* AsGa2InSb2 in I-4m2: PET-OMAD-S (machine-learned potential) B_0 49 GPa
* Hg4S3Te in P3m1: DFT-PBEsol B_0 53 GPa
* Bi4CdTe7 in P-3m1: rev-vdW-DF2 B_0 34 GPa
* Pb4S4Se4Zn in R3m: PET-OMAD-S (machine-learned potential) B_0 33 GPa